Calculated properties

HSE06-D3//r2SCAN+rVV10 run on hexafluoroacetylacetone (enol) adsorbed on chlorinated monoclinic HfO2(-111), with 2.3 terminal Cl and 6.9 bridging Cl per nm², coverage 0.76 per nm², intact (remark: not checked against measurements) finished: binding energy to the surface (negative if bound) = -0.55 eV
GGA-PBEsol run on vacancy-compensated Nd-doped Pca2₁ HfO₂, Nd on 6.25% of cation sites and vacancies on 1.56% of O sites, unstressed, disorder represented by a single Hf₃₀Nd₂O₆₃ quasirandom cell (remark: not checked against measurements) finished: a = 5.254 Å, b-axis length = 5.041 Å, c lattice parameter = 5.080 Å
r2SCAN+rVV10 run on amorphous Si2N2O, reaction Si-N + HBr → Si-Br + H-N of one molecule with one Si-N bond, at one 1.76 Å bond picked as typical, with the attacked Si bonded to 1 O and 3 N, and the leaving N to 3 Si at angles of 134° and 139° to the bond, in the product (remark: a learned potential made the glass; the molecule splits at another bond first) finished: leaving-group distance d(Si–N_lg) at the attacked Si = 3.17 Å, internuclear distance r between the attacked silicon and the bromine of the attacking molecule = 2.25 Å, interatomic distance between the reacting molecule's Br and the migrating H = 2.82 Å, distance of the transferred hydrogen atom from the leaving nitrogen atom = 1.01 Å
r2SCAN on HSE06 geometries run on wurtzite GaN in P63mc, Na on Ga's site, charge 0, spin 1, about Cs symmetry, nucleus: Na with 4 N at 2.18 to 2.25 Å, part of the defect, 2.25 Å from the atom with the most spin (remark: the isotropic part lacks core polarization) finished: ²³Na isotropic hyperfine coupling constant = -19.5 MHz, ²³Na axial hyperfine parameter b (with A∥ = a + 2b) = -5.18 MHz
optB88-vdW//rev-vdW-DF2 run on BBr_ads → B_ads + Br_ads on the (110) surface of tungsten (remark: not checked against measurements) finished: reaction energy for separately adsorbed reactants and products = -0.71 eV
rev-vdW-DF2 run on SiClF₃(ads) → SiClF₂(ads) + F(ads) on Si-terminated NbSi₂(101̄2) (remark: this method missed its lab check) finished: activation energy (E_a) relative to the adsorbed reactant state = 0.72 eV, energy of the activated complex relative to the reactant in the gas phase = 0.44 eV
LC-ωPBE + transition-state theory with a kT/h prefactor run on a Ge dangling bond (backed by three Ge) near the interface of GeO2 on Ge(001) (model 2), 0.2 Å into the Ge from interface 2, total charge 0, reaction: Ge• + H2 → Ge-H + H (remark: one path at one site in one model; the released atom ends up bonded, not free; not checked against measurements) finished: order of magnitude, log10(k/s⁻¹), of the forward rate with zero-point vibrational energy correction at 125 °C = -0.8, order of magnitude, log10(k/s⁻¹), of the forward rate with zero-point vibrational energy correction at 400 °C = 5.1, log10 of the backward rate constant in s⁻¹, including ZPE correction, at 125 °C = -4.0, log10 of the backward rate constant in s⁻¹, including ZPE correction, at 400 °C = 3.1
PBEsol at r2SCAN's lattice run on 4H-SiC, Ge–C defect pair (Ge(Si)–C(Si)), 4H polytype, charge 0, Cs symmetry, local vibrational mode: the highest of 4, mostly of atoms other than the defect's C, in a phonon gap (remark: its lab check passed, but had no case like this) finished: mode frequency (harmonic) = 717 cm^-1
HSE06-D3//r2SCAN+rVV10 run on C2H6 adsorbed on Si(111), with one CH3 on each top Si atom, coverage 0.87 per nm², intact (remark: not checked against measurements) finished: binding energy to the surface (negative if bound) = -0.17 eV
B3LYP-D4/C-PCM run on the aqueous cleavage of the Si-N bond of Si(NH2)2(OH)-NHSiH3 (a cluster model of silicon nitride) by H2PO4⁻, 3 further explicit waters, etchant at 1 mol/L, associative path (remark: this method missed its lab check; ωB97M-V's Si-N barriers are far below those from measured etch rates) finished: free energy rise between the two structures that determine the ωB97M-V barrier (25 °C) = 29.2 kJ/mol
ωB97X-D3(BJ) run on abstraction MoCl₅(g) + SiH₃(g) → MoCl₄(g) + SiH₃Cl(g) finished: change in entropy from reactants to products at 298 K and 1 bar = -2.2 J/(mol K), ZPE correction to ΔH_rxn = 8.4 kJ/mol
HSE run on alpha-quartz SiO₂ in P3₂21, F–P defect pair (Fᵢ–P(Si)), charge +1, spin 1/2, about C1 symmetry, nucleus: F with 1 Si at 1.64 Å, part of the defect, 3.49 Å from the atom with the most spin (remark: HSE06, which gave the structure, may spread the hole too far; in a test radical the isotropic part was over 25% off the all-electron value) finished: ¹⁹F isotropic hyperfine interaction A_iso = -3.02 MHz, ¹⁹F axial hyperfine parameter (A∥ − a_iso)/2 = 13.9 MHz
r²SCAN run on amorphous InGaZnO4 (cooled at 270 K/ps), Ga atom (neighbours O at 1.84, 1.86, 1.87 and 1.88 Å; nearest metal Zn at 2.97 Å; 4.47 Å from the defect) at an O vacancy (charge +1; the missing O was bonded to 1 Ga and 2 Zn; nearest metals Ga at 1.6 Å, Zn at 2.0 Å, Zn at 2.4 Å, Ga at 2.7 Å and Ga at 2.7 Å) (remark: a learned potential made the glass; this form is never the stable one in HSE06) finished: local s spin magnetization inside the PAW sphere = 0.004 electrons, spin-up minus spin-down p occupancy of the atom's PAW sphere = 0.004 electrons, d-projected spin population within the atomic PAW sphere = 0.001 electrons
ωB97M-V/SMD//B3LYP-D4 run on cleavage of the Si–O bond by aqueous H₂F₃⁻ in the Si(OH)F₂-OSiH₃ cluster model of SiO₂, 1 M etchant, 3 more waters treated explicitly, associative channel (remark: this method missed its lab check; the change with temperature is unreliable) finished: Gibbs free energy barrier at 80 °C (largest rise from the reactants or any preceding minimum) = 35.8 kJ/mol, per-bond log10 TST rate (rate in s⁻¹) for 1 M etchant at T = 80 °C = 7.6
r2SCAN+rVV10//rev-vdW-DF2 run on CH₃-covered Al/Ir-terminated IrAl(110), supercell area of 1.02 nm² (remark: not checked against measurements) finished: E_ads per adsorbate at 9.8 nm⁻² (average, negative = bound) = -1.77 eV, E_ads per adsorbate at 10.8 nm⁻² (average, negative = bound) = -1.63 eV, E_ads per adsorbate at 11.7 nm⁻² (average, negative = bound) = -1.50 eV
B3LYP-D4/C-PCM run on the first transition state in the aqueous cleavage of the In-P bond of In(OH)2(H2O)-PH2 (a cluster model of InP) by HF2⁻, 3 further explicit waters, etchant at 1 mol/L, a path on which the metal first binds the new group; at this point: In-F forms finished: r(In–P_leaving) = 2.496 Å, abs(ν_imag) = 89 cm^-1, In···F distance for the bond being formed = 2.663 Å, angle between the forming bond and the leaving-group bond = 83 deg
scalar-relativistic Hartree-Fock run on isolated neutral Al–Sn atom pair, lowest-lying state found, measured from the free-atom dissociation limit (remark: not checked against measurements) finished: interaction energy at a separation of 0.6 Å = 719.1 eV, interaction energy at a separation of 0.7 Å = 449.2 eV, interaction energy at a separation of 0.8 Å = 282.5 eV, interaction energy at a separation of 0.9 Å = 175.0 eV, interaction energy at a separation of 1 Å = 110.9 eV, interaction energy at a separation of 1.1 Å = 72.40 eV
r2SCAN+rVV10 run on one lithium atom on an unsupported 1T-phase HfSe₂ monolayer with one selenium vacancy on the upper side, adsorption site on approach from below (remark: this method missed its lab check) finished: out-of-plane position relative to the sheet centre plane = -2.72 Å
r2SCAN with semicore states run on amorphous multicomponent oxide with In, Ga and Zn cations in a mole ratio of 1:3:6, O atom (bonded to 1 Ga and 3 Zn at 1.90 to 2.21 Å), quenched structure 3, no defects (remark: such values missed their lab check; a learned potential made the glass) finished: ¹⁷O quadrupolar coupling constant C_Q = 4.64 MHz
r²SCAN run on interstitial O₂ molecule in a-InZnO with In:Zn = 1:2, charge -2, as a peroxide ion, with O bonded to Zn at 1.94 Å, Zn at 1.98 Å, and O bonded to Zn at 2.10 Å, Zn at 2.19 Å, Zn at 2.24 Å (remark: a learned potential made the glass; in a larger cell the conduction band may take its electrons) finished: distance between the two bonded oxygen atoms = 1.501 Å, largest harmonic vibrational wavenumber with only the defect atoms free to move = 837 cm^-1, mean q_Bader of that O = -0.71 e
B3LYP-D4/C-PCM run on first transition state in the aqueous cleavage of the Si-Si bond of Si(SiH3)(PH2)(OH)-SiH3 (a cluster model of silicon with phosphorus) by OH⁻, 3 further explicit waters, etchant at 1 mol/L, associative path; at this point: Si-O forms finished: d(Si–Si) for the bond to the leaving group = 2.341 Å, abs(ν_imag) = 102 cm^-1, Si···O distance for the bond being formed = 2.438 Å, angle between the forming bond and the leaving-group bond = 79 deg
r2SCAN+rVV10//rev-vdW-DF2 run on CdCl₂ in solid form, layered structure, space group R-3m, 1 formula unit per primitive cell (remark: the same calculation in rev-vdW-DF2 missed its lab check on differences between like compounds; melting and decomposition are ignored) finished: vapour pressure at 25 °C expressed as log₁₀(p/Pa) = -19.8, vapour pressure at 400 °C expressed as log₁₀(p/Pa) = -1.2, vapour pressure at 450 °C expressed as log₁₀(p/Pa) = -0.2, vapour pressure at 500 °C expressed as log₁₀(p/Pa) = 0.6, sublimation temperature at 1 Torr vapor pressure = 878 K
r2SCAN ΔSCF run on orthorhombic Hf0.5Zr0.5O2 between W(001) electrodes, O atom (bonded to 2 Hf at 2.03 to 2.29 Å and 1 Zr at 2.07 Å; 4.4 Å into the orthorhombic Hf0.5Zr0.5O2 from the electrode's outer plane that the polarization points away from) in a stack (remark: atoms' shifts narrowly missed their lab check; one small model of the interface; the oxide's binding energies are probably too high) finished: binding energy of the oxygen 1s core level from the Fermi energy, calibrated using one experimental line = 530.82 eV
GGA-PBEsol run on clean Si0.75Ge0.25(001)-2×1, band of the Si-H stretch of SiH bonded to two Cl and Si (one mode per cell) at the reacting site after the step SiH2Cl2(g) → SiHCl2* + H* (at the two atoms of one dimer (bare Si and bare Si)), 2.4 nm² surface cell (remark: not checked against measurements; the product may have lower forms) finished: IR intensity per cell from the dynamic dipole normal to the surface = 0.6 km/mol
HSE run on β-Si₃N₄ in P6₃/m, silicon–nitrogen divacancy (V(Si)–V(N)), N site surrounded by 3 Si atoms averaging 1.73 Å away, m_tot(q = -1) = 0 μB, m_tot(q = -2) = 1 μB, q = -1 not in its ground-state configuration (remark: a lower electronic state was found; one charge is never the lowest (negative U); such values missed their lab check) finished: 0 K emission peak width (FWHM) for capture of a CBM electron by the -1 charge state = 0.48 eV
RPBE on rescaled rev-vdW-DF2 geometries run on substitutional Cl at the Si site 2.1 Å below the Sc-terminated ScSi(010) surface, axes c < a < b (remark: the same calculation in rev-vdW-DF2 missed its lab check on pure metals; run without spin, though it may be magnetic; reference state: run without spin, though it may be magnetic) finished: energy change on moving the impurity to this site from an equivalent site 5.4 Å below the surface = -0.25 eV
scalar-relativistic PBE0 run on an isolated pair of neutral V and Fe atoms, lowest electronic state found, classical scattering by the repulsive part of the potential, by centre-of-mass energy (remark: not checked against measurements) finished: diffusion cross-section Q⁽¹⁾ at E = 100 eV = 2.78 Å², diffusion cross-section Q⁽¹⁾ at E = 300 eV = 1.76 Å², diffusion cross-section Q⁽¹⁾ at E = 1000 eV = 0.989 Å², diffusion cross-section Q⁽¹⁾ at E = 3000 eV = 0.509 Å²
r2SCAN ΔSCF on r2SCAN+rVV10 geometries run on clean InP(110) surface, Cl atom (in ClMoO2; bonded to Mo) of the adsorbed product of the step MoO2Cl2 → MoO2Cl* + Cl*, coverage 0.68 × 10¹⁴ cm⁻² (remark: not checked against measurements; the product may have lower forms; less sure, as electrons probably drifted into a level that the hole pulls down) finished: chemical shift ΔE_b of the chlorine 2p3/2 binding energy relative to chlorine bonded to molybdenum in MoO₂Cl₂ vapour = -2.21 eV, electronic relaxation part of the chlorine 2p3/2 XPS shift, referenced to Cl attached to Mo in MoO₂Cl₂ vapour = -2.12 eV
HSE06 on r2SCAN geometries run on amorphous Ga-Zn oxide (Ga:Zn = 5:1), O atom (neighbours Ga at 1.97 Å (which has 5 O), Ga at 1.97 Å (5 O), Ga at 2.03 Å (4 O), Zn at 2.14 Å (5 O); 2.9 Å from the defect) at an O vacancy (charge +1; the missing O was bonded to 2 Ga and 2 Zn; nearest metals Ga at 2.0 Å, Ga at 2.1 Å, Zn at 2.5 Å, Zn at 2.7 Å and Ga at 3.1 Å) (remark: not checked against measurements; a learned potential made the glass; this form is never the stable one in HSE06) finished: Fermi contact coupling A_iso of ¹⁷O = -112 MHz, ¹⁷O hyperfine principal value (smallest in magnitude) = -100 MHz, intermediate-magnitude ¹⁷O A-tensor principal component = -101 MHz, largest-magnitude principal value of the ¹⁷O hyperfine tensor = -135 MHz
ωB97X-D3(BJ) run on gaseous TaCl4(OtBu)⁻, doublet, anion of: (tert-butoxo)tetrachlorotantalum finished: highest Hirshfeld-partitioned spin population at a single Cl center = 0.06, Hirshfeld α − β electron population of the tBuO ligand = 0.00
LC-ωPBE run on an N dangling bond (backed by three Ga) near the interface of Si3N4 on the polar faces of GaN, 0.9 Å into the GaN from interface 2, the N face, (000-1), of GaN against Si3N4, total charge 0, reaction: N• + H2 → N-H + H (remark: one path at one site in one model; the released atom ends up bonded, not free; the start is hardly a minimum; not checked against measurements) finished: forward energy barrier = 0.09 eV, energy of the final state relative to the initial state = -1.13 eV
LC-ωPBE-D3(BJ)/SMD//B3LYP-D4 run on aqueous cleavage of the Si-Si bond of SiF-Si across the dimer of a nine-atom cage cut from Si(100) and capped with H (a cluster model of silicon) by HF, 1 M etchant, 3 more waters treated explicitly, associative channel (remark: this method missed its lab check) finished: Gibbs free energy barrier at 25 °C (largest rise from the reactants or any preceding minimum) = 87.7 kJ/mol, per-bond log10 TST rate (rate in s⁻¹) for 1 M etchant at T = 25 °C = -2.6